At the PBEsol level, Ge substituting for Pb (3-fold site) in Pb3O4 (space group P42/mbc) (1 in 12) shows a substitution energy of -0.1 eV.